crystal & case & method & remark & highest harmonic vibrational wavenumber of the guest in the rigid glass [cm-1] & guest harm. vib. freq. (2nd highest, glass fixed) [cm-1] & rigid-host harmonic frequency ω of guest mode 3 (in descending order of frequency) [cm-1] & ω$_{harm}$ of the guest (4th highest mode, fixed host) [cm-1] & ω$_{harm}$ of the guest (5th highest mode, fixed host) [cm-1] & ω$_{harm}$ of the guest (6th highest mode, fixed host) [cm-1] \\
\hline
densified a-SiO$_2$ & one CH4 molecule, at the TS, bottleneck of one cell, ring = 10 Si + 10 O, d(bottleneck center–nearest atom) = 2.04 Å in the unperturbed host, guest–host d$_{min}$ = 2.18 Å for H···O & r2SCAN+rVV10 & the glass is a bond-switching model & 3350 & 3240 & 3220 & 3100 & 1580 & 1540 \\